First-principles data

formula  symmetry  case  method  remark  work function [eV]  expt.
MnAu2  I4/mmm  (001) slab, film thickness 13.0 Å  r2SCAN  -  4.69  -
PtIn2  -  (111)-cut slab, about 15 Å thick, with aluminum in place of the outermost indium  PBEsol  -  4.35  -
BaCo2As2  I4/mmm  (101) slab, film thickness 7.3 Å  r2SCAN+rVV10  doubtful  3.66  -
1T-titanium diselenide  P-3m1  two-dimensional (2D) nanosheet, layer count 1  PBE+D3(BJ)  -  5.29  -
ScInN2  C2/m  (010) surface, 4.8 Å film  PBEsol  -  4.14  -
B11 TiCu  -  (001) slab, film thickness 5.8 Å  PBE  -  4.17  -
FeOCl-type titanium nitride iodide  -  two-dimensional (2D) nanosheet, thickness of 3 layers  r2SCAN+rVV10  doubtful: the k-mesh, or the interpolation on it, may be too coarse  5.43  -
hcp Ag  P63/mmc  (0001) surface, 7.3 Å film  PBE+SOC  -  4.52  Ag (Fm-3m): work function 4.6 eV